MoS2: monolayer MoS2 with 1 Mo and 3 Si added, structure 819b45; r2SCAN meta-GGA; energy change from the start -3.62 eV
SiC: 4H-SiC with 1 C and 1 N added, and 2 Si removed, structure bcf83d; r2SCAN meta-GGA; energy change from the start -0.75 eV
Si: silicon with 1 Ge and 1 P added, and 3 Si removed, in charge state −2, structure 178ebb; PBEsol; energy change from the start -0.28 eV
ZrO2: monoclinic ZrO2 with 1 C added and 3 O removed, in charge state −1, structure 763fc7; PBEsol; energy change from the start -0.85 eV